First-principles data

## 4H-SiC (space group P63mc), Sc on Si's site next to vanadium (V, which isn't a vacancy) on Si's site, 4H polytype, charge 0, on the Si site with 4 C at 1.88 to 1.89 Å and the Si site with 4 C at 1.89 to 1.90 Å, atom: V with 4 C at 1.83 to 1.96 Å, part of the defect
r²SCAN ΔSCF results
remark: such values missed their lab check, which had only other elements
V 2p CLS vs. substitutional vanadium (V) on the Si site in charge state +1: -0.71 eV
initial-state component of the V 2p binding-energy shift, referenced to vanadium (V, not a vacancy) on the Si site, q = +1: -0.74 eV
screening (final-state) component of the V 2p binding-energy shift vs. vanadium (V) substituting on the Si site, charge +1: 0.03 eV